First-principles data

According to TASK, the O interstitial near the SiO2/4H-SiC(11-20) interface (1.4 Å into the 4H-SiC from interface 1, bonded to 2 Si at charge +2, bonded to 3 Si at charge -2) (remark: one site in one model; one charge is only metastable; includes a wider rearrangement of the stack; the defect moves or rebonds away from this site; the same calculation in HSE06 missed its lab check) has a transition level above valence band of 4H-SiC (0/-1) of 3.52 eV, a transition level above valence band of 4H-SiC (0/-2) of 3.31 eV and a transition level above valence band of 4H-SiC (-1/-2) of 3.09 eV.